| Crystal | Symmetry | Theory | Hole effective mass mh* harmonically averaged over directions [mₑ] | VRH shear modulus G [GPa] | Modulus of elasticity (Hill average) [GPa] | Stiffness matrix element C11 [GPa] | Stiffness matrix element C12 [GPa] |
|---|---|---|---|---|---|---|---|
| Mg₂NaAlTe₄ | I4̄2m | DFT (PBEsol) | 0.434 | 8.76 | 24.00 | 46.61 | 27.24 |